Computed values

Task: estimate the DFT-r2SCAN result for Pt3Hf on amorphous ZrO2 (remark: a learned potential made the glass).
Answer: work function of the parted electrode 4.46 eV and unrelaxed work of separation 2.14 J/m²

Q: What does r2SCAN+rVV10 with HSE06 band edges give for a film of Ca2ZnN2(001) on yttrium dititanate (100)?
A: The valence offset (film less substrate) is 2.17 eV and the conduction offset (film less substrate) is -0.732 eV.